Si(100)-(2×1):H with one H bonded to each Si of every dimer, band of the N-C stretch of CH3 bonded to N (mixed with the C-C stretch of CH3 bonded to C; 2 modes per cell) at the reacting site after the step Si-H* + Hf(NEtMe)4 → Si-Hf(NEtMe)3* + HNEtMe, 1.2 nm² surface cell by r2SCAN+rVV10 (remark: not checked against measurements; this method's intensities are noisy on Si and Ge, and weak ones by twofold or more; the product may have lower forms) -> IR band intensity per simulation cell (electric field along the surface normal) 7.5 km/mol
β-Si3N4(0001) with 6.0 NH2/nm² and 6.0 NH/nm², band of the C-C stretch of CH bonded to two C and Hf (mixed with the bend of CH bonded to two C and Hf; the 2nd highest in wavenumber of 3 such; 6 modes per cell) at the reacting site after the step N-H* + Hf(MeCp)2Me(OMe) → N-Hf(MeCp)2(OMe)* + CH4, 1.5 nm² surface cell by PBEsol (remark: not checked against measurements; the product may have lower forms; rough, from few k-points) -> in-plane infrared intensity I_x + I_y per cell 16 km/mol
α-cristobalite SiO2(101) with 4.9 single silanols per nm², band of the Si-H stretch of SiH2 bonded to two O (2 modes per cell) at the reacting site after the step O-SiH3* + H2O → O-SiH2(OH)* + H2 (earlier: SiH3(NiPr2) binds at O-H and loses NiPr2 as HNiPr2), 1.6 nm² cell by rev-vdW-DF2 (remark: not checked against measurements; the product may have lower forms) -> IR band intensity per simulation cell (electric field along the surface normal) 35 km/mol
hydroxylated (0001) face of α-Al2O3 with 5.1 singly coordinated and 5.1 multiply coordinated OH groups per nm², band of the bend of OH bonded to three Al (the lower in wavenumber of 2 such; 7 modes per cell), 1.4 nm² surface cell by rev-vdW-DF2 (remark: not checked against measurements) -> IR band intensity per simulation cell (electric field along the surface normal) 4.1 km/mol